- Gd₂CuO₄ (I4/mmm): r²SCAN+U formation enthalpy -2.9 eV/atom
- ZrAsTe (Immm): r²SCAN+rVV10 formation enthalpy -1.0 eV/atom
- TlPbSe₂ (R3̄m): rev-vdW-DF2 formation enthalpy -0.4 eV/atom
- BiIn₂Se₄I (Pnma): r²SCAN+rVV10 formation enthalpy -0.6 eV/atom